Calculated properties

Au6SnBi (Pmm2) / r2SCAN / unscreened Drude plasma frequency ħω_p: 5.25 eV / smallest principal Drude plasma energy ħω_p: 4.72 eV / energy of the lowest-lying plasmon: 11.29 eV / −ε1/ε2 at 633 nm: 0.55 / total solar absorptance of an opaque surface: 30 % / visible light transmittance of a 10 nm film: 19 %